First-principles data

* LaAgOS in I-4m2, fixed YAgOS cell: HSE03 calculated smallest direct gap 1.967 eV
* TaMo5N6 in P3m1: GGA-PBE formation enthalpy -0.26 eV per atom